- α-cristobalite SiO2(101) with 4.9 single silanols per nm², N atom (in C9H27N3Sn; bonded to H, 2 C and Sn) of reacted Sn(iPr)(NMe2)3 (turned into C9H27N3Sn (with H2 from the slab, on O)), coverage 0.61 per nm²: HSE06 ΔSCF on r2SCAN+rVV10 geometries (remark: not checked against measurements; other products may be lower) core-level N 1s binding-energy shift (relative to N bonded to 2 C and Sn in gaseous Sn(iPr)(NMe2)3) 3.18 eV
- amorphous HfO2 with 6.7 OH per nm², reaction O-H* + Ru(tmm)(CO)3 → O-Ru(CO)3(tmm·H)* (Ru(tmm)(CO)3 = tricarbonyl(trimethylenemethane)ruthenium) at a full inhibitor layer of acetylacetone (enol) (bound by Hacac + OH* → C5H7O2* + H2O; 3.3 per nm²), less one molecule per cell,, 1.19 nm² cell: optB88-vdW//r2SCAN+rVV10 (remark: not checked against measurements; a higher saddle may lie on the way; an unconfirmed saddle; one patch of a glass that a learned potential made) transition-state energy referenced to the reactants at infinite separation 1.17 eV, Ea from the adsorbed state 1.83 eV, shift of the transition-state energy by the inhibitor, inhibited less uninhibited surface, each at its best site 0.91 eV
- uncovered (111) face of iridium, B atom (bonded to 3 Cl, and to Ir of the surface) of intact adsorbed BCl3, θ = 0.98 nm⁻²: RPBE ΔSCF on r2SCAN+rVV10 geometries (remark: not checked against measurements; at best metastable, as a reacted form is lower) work-function-corrected B 1s binding energy shift vs. B with 3 bonded Cl neighbours in BCl3 vapour (Φ of the adsorbate-free surface added) -3.52 eV
- gas-phase ligand-exchange reaction WOCl4 + AlI3 → WOCl3I + AlClI2: CCSD(T)//ωB97X-D3(BJ) (remark: not checked against measurements) ΔH_rxn at 298 K -4.8 kJ/mol
- amorphous indium zinc oxide with an atomic In:Zn ratio of 5:1, O atom (bonded to 3 In at 2.07 to 2.14 Å), quenched structure 2, no defects: HSE06 on r2SCAN geometries (remark: such values missed their lab check; a learned potential made the glass) C_Q(¹⁷O) 4.50 MHz
- amorphous InGaZnO4 quenched at 3 K/ps, 11 non-hydroxyl O atoms (those within 4 Å of the defect) at interstitial H (charge -1; as a hydroxyl; nearest metals In at 2.5 Å, In at 2.5 Å, In at 2.7 Å, Zn at 2.8 Å and Zn at 2.8 Å): r2SCAN (remark: not checked against measurements; a learned potential made the glass; it may ionize in a larger cell; metals trap two of the electrons, and in HSE06 such forms are almost never as stable as charge +1; includes a lasting rearrangement of the glass; without the cell's charged background, about 0.2 eV higher per unit of positive charge) average O 1s XPS binding-energy shift (initial-state approximation, referenced to the same atoms without the defect) 0.03 eV
- gas-phase reaction HCl + Si(NH2)4 → NH3 + SiCl(NH2)3, second reactant: a molecular model of an amino group; surface modeled: silicon nitride: PBE0-D3(BJ)//ωB97X-D3(BJ) (remark: not checked against measurements) enthalpy of the singlet transition state for step 2 of 2 relative to the separated reactants at 298 K -23.4 kJ/mol
- solid Cu2(C11H23N2O)2 (C11H23N2O has SMILES CC(C)N=C([N-]C(C)C)OC(C)(C)C), crystalline molecular solid, Pbca phase, Z = 4 per primitive cell: rev-vdW-DF2 mean Cu–N bond distance 1.877 Å, mean bridged Cu-Cu distance 2.420 Å, shortest intermolecular carbon–hydrogen contact distance 2.78 Å, closest intermolecular H···H contact 2.25 Å, shortest intermolecular nitrogen–hydrogen contact distance 2.84 Å, shortest intermolecular copper–carbon contact distance 3.80 Å
- amorphous Si3N4 with 4.3 NH2 and 4.3 NH per nm², TiCl4 adsorbed on a full inhibitor layer of acetylacetone (enol) (bound by Hacac + NH2* → C5H7O2* + NH3; 3.4 per nm²), 1.16 nm² cell, gas at 10 Pa: transition-state theory on HSE06-D3(BJ)//r2SCAN+rVV10 (remark: not checked against measurements; one patch of a glass that a learned potential made; the slab has a lower form; with estimated vibrations) log10 θ_mol,eq (fractional, non-reactive) at 250 °C -3.4
- H interstitial near the SiO2/Si(001) interface (model 2), d = 0.1 Å into Si from interface 2, 2-fold Si coordination for q = +1, 1-fold for q = -1: r2SCAN (remark: one site in one model; includes a wider rearrangement of the stack; the same calculation in HSE06 missed its lab check) (+1/0) charge transition level above the Si VBM 0.65 eV
- RuAl (Pm-3m), Ru on Al's site at the antiphase boundary on (110), with a shift of 1/2[1-11], after sliding sideways from the ideal structure: r2SCAN distance between ruthenium and its closest atom, for Ru on the site nearest the fault plane 2.556 Å, shortest bond length of Ru in the bulk-like region away from the fault 2.594 Å, defect relaxation volume away from the fault, in the bulk-like region 2.4 Å³
- Zn0.67Mg0.33O (wurtzite), Ce content 4.17% of cation sites, compensating cation vacancies 4.17% of cation sites, no applied stress, one SQS realization with cell contents Zn28Mg16Ce2O48: PBEsol (remark: not checked against measurements) static relative permittivity εr normal to c at constant strain 8.66, ε33^S (static) 12.27
- the reaction CHCO* → CCO* + H* on Cu(111): harmonic transition-state theory on r2SCAN+rVV10//rev-vdW-DF2 (remark: the same calculation in rev-vdW-DF2 missed its lab check on barriers) log₁₀ of the forward rate constant kf (s⁻¹) at 200 °C 5.1, log₁₀ of the forward rate constant kf (s⁻¹) at 300 °C 6.5, log₁₀ of the forward rate constant kf (s⁻¹) at 400 °C 7.4, common logarithm of the rate constant of the back reaction in s⁻¹ per site, at 300 °C and unit coverages 5.0
- rutile GeO2 (P42/mnm), vacancy of O, in its lowest form at each charge: HSE06 (remark: not checked against measurements) Fermi level above EV at which the stable charge state changes between +2 and 0, for a hydrostatic volume change of -1.5% 2.619 eV, Fermi level above EV at which the stable charge state changes between +2 and 0, for a hydrostatic volume change of +1.5% 2.652 eV, (+2/0) charge transition level above the VBM at -2% biaxial strain in the (001) plane 2.706 eV, (+2/0) charge transition level above the VBM at +2% biaxial strain in the (001) plane 2.582 eV, (+2/0) charge transition level above the VBM at -1% strain under uniaxial stress along [100] 2.653 eV, (+2/0) charge transition level above the VBM at +1% strain under uniaxial stress along [100] 2.632 eV
- Si2N2O (Cmc21), vacancy of Si, charge -3, spin 1/2, about C1 symmetry, nucleus: N with 2 Si at 1.65 to 1.67 Å, with the most spin: DD-PBE0 on HSE06 geometries isotropic ¹⁴N hfcc 42.8 MHz, dipolar hyperfine coupling T of ¹⁴N (A∥ = A_iso + 2T) 35.2 MHz, CQ(¹⁴N) 4.87 MHz, local spin population from Voronoi analysis 0.733 electrons
- gaseous Ru(C2H4)(CO)3, name: tricarbonyl(ethylene)ruthenium: r2SCAN-D4//ωB97X-D3(BJ) (remark: not checked against measurements) first vertical ionization energy 8.18 eV, adiabatic ionization energy 7.49 eV, electron affinity (vertical) 0.94 eV, adiabatic EA 1.79 eV, vertical detachment energy (VDE) of the anion 2.32 eV